DFT results

Compound, Space group, System, Functional, Remark, Direction-averaged hole mass m_h (harmonic mean) [m_0]
SnSiC2, P3m1, +3% uniaxial strain along [1-100], GLLB-SC, -, 0.457
SnSiO4, F222, "-3% biaxial strain in the (001) plane, other dimensions held", DFT (PBE), doubtful, 2.159
NaSbF6, Fm-3m, uniaxially strained by -0.8% along [110], DFT (PBEsol), doubtful, 5.278
PtSn3S8, P-3m1, -, SCAN, -, 1.758